Simulation summary

Formula & Symmetry & Theory & Result & experiment \\
\hline
intermetallic Na₂MgSn & F4̄3m, cubic & the RPA on formation and cohesion (on PBEsol's orbitals) & cohesive energy by the RPA 1.87 eV per atom & - \\
intermetallic Sc₂RhAl₃ & Cmcm, orthorhombic & the RPA on formation and cohesion (on PBEsol's orbitals) & cohesive energy by the RPA 4.45 eV per atom; formation energy by the RPA -0.74 eV per atom & - \\
barium titanium oxide (Ba₅Ti₃O₁₁) & Amm2, orthorhombic & the RPA on formation and cohesion (on PBEsol's orbitals) & cohesive energy by the RPA 5.79 eV per atom & - \\
intermetallic OsAl₃ & P6₃/mmc, hexagonal & the RPA on formation and cohesion (on PBEsol's orbitals) & cohesive energy by the RPA 4.88 eV per atom; formation energy by the RPA -0.46 eV per atom & - \\
α-beryllium hydride & Ibam, orthorhombic & the RPA on formation and cohesion (on PBE's orbitals) & cohesive energy by the RPA 2.74 eV per atom; formation energy by the RPA -0.11 eV per atom & BeH2 (phase not stated): formation enthalpy = -19.3 kJ/mol \\
intermetallic Pd₂Zn & Pnma, orthorhombic & the RPA on formation and cohesion (on PBEsol's orbitals) & cohesive energy by the RPA 3.22 eV per atom; formation energy by the RPA -0.51 eV per atom & - \\
calcium beryllium arsenide (CaBe₂As₂) & P3̄m1, trigonal & the RPA on formation and cohesion (on PBEsol's orbitals) & cohesive energy by the RPA 3.44 eV per atom & - \\
scandium copper silicide (ScCuSi) & P6̄2m, hexagonal & the RPA on formation and cohesion (on PBEsol's orbitals) & cohesive energy by the RPA 4.39 eV per atom; formation energy by the RPA -0.66 eV per atom & - \\